Q: What does LDA give for LiNbOsSn [#216] (remark: doubtful: the gap is so narrow that the bands may be inverted)?
A: The electron band mass is 0.35 mₑ.